| Crystal | Symmetry | System | Functional | Remark | Surface formation energy [J/m2] |
|---|---|---|---|---|---|
| (100)-oriented TiPdAu surface | I4mm, #107 | 8.3 Å film | hybrid DFT (HSE06) | doubtful: it includes the strain energy of another functional's geometry | 2.24 |
| (110)-oriented CsInBr3 surface | Fm-3m, #225 | 8.0 Å film | PET-OMat-S (machine-learned potential) | - | 0.07 |
| (100)-oriented ordered In0.8Ga0.2As0.2Sb0.8 surface | Imm2, #44 | 9.0 Å film | hybrid DFT (HSE06) | doubtful: it includes the strain energy of another functional's geometry | 0.43 |
| TiTaIr2 | P4/mmm | (110) surface, 6.1 Å film | r2SCAN+SOC | doubtful: it includes the strain energy of another functional's geometry | 2.69 |
| In2Al2PSb3 | Cm | (010) surface, 10.9 Å film | PET-MAD-S 1.6 (machine-learned potential) | - | 0.56 |
| (110)-oriented TiMnIrZn surface | F-43m, #216 | 4.2 Å film | MACE-MPA-0 (machine-learned potential) | - | 1.67 |
| (11-20)-oriented SrZn2In surface | R3m, #160 | 6.6 Å film | r2SCAN+SOC | - | 0.73 |
| CaMgIn | P-62m | (10-10) surface, 6.9 Å film | DFT (PBEsol) | - | 0.90 |
| (100)-oriented ordered In0.5Ga0.25Al0.25Te surface | I-42m, #121 | 16.6 Å film | PET-OMat-S (machine-learned potential) | - | 0.10 |
| LaCuNiGe2 | P4/nmm | (100) surface, 4.2 Å film | DFT (r2SCAN) | - | 1.23 |
| YFeF6 | C2/m | (100) surface, 5.2 Å film | DFT (PBEsol) | - | 0.69 |
| LuCuCoP2 | I-4m2 | (100) surface, 7.5 Å film | DFT (r2SCAN) | - | 1.57 |
| Sc3TeSe | P21/m | (010) surface, 5.8 Å film | DFT-LDA | doubtful: it includes the strain energy of another functional's geometry | 1.31 |
| (11-20)-oriented ordered Sr0.5Ca0.5AuZn surface | P-3m1, #164 | 11.3 Å film | HSE12s | doubtful: it includes the strain energy of another functional's geometry | 0.78 |
| (010)-oriented disilver selenide surface | Pnma, #62 | 4.8 Å film | r2SCAN+D3(BJ)-ATM | - | 0.47 |
| V5Ir | Cmmm | (010) surface, 18.7 Å film | DFT (r2SCAN) | - | 3.30 |
| V2Ni13 | P-1 | (100) surface, 8.5 Å film | DFT (PBEsol) | - | 2.86 |
| (11-20)-oriented SrAu2AgZn2 surface | P-3m1, #164 | 8.9 Å film | hybrid DFT (HSE06) | doubtful: it includes the strain energy of another functional's geometry | 0.81 |
| BaCaSi | Pnma | (100) surface, 4.2 Å film | DFT (PBEsol) | - | 0.57 |
| NiGeP3 | Cc | (010) surface, 5.3 Å film | HISS | doubtful: it includes the strain energy of another functional's geometry | 0.92 |
| (110)-oriented TaPtCuZn surface | F-43m, #216 | 17.4 Å film | PET-MAD-S 1.6 (machine-learned potential) | - | 1.92 |
| (11-20)-oriented SrMgAgZn surface | R3m, #160 | 9.3 Å film | DFT (r2SCAN) | - | 0.77 |
| MgCdZnTe3 | Imm2 | (010) surface, 4.5 Å film | hybrid DFT (HSE06) | - | 0.23 |
| (110)-oriented Sc2HfIn3 surface | P4/mmm, #123 | 8.9 Å film | hybrid DFT (HSE06) | doubtful: it includes the strain energy of another functional's geometry | 1.13 |